First-principles data

With r²SCAN+rVV10, we obtain for Fr3BiBr6 [P42/m] a volume of 39.9 Å³ per atom.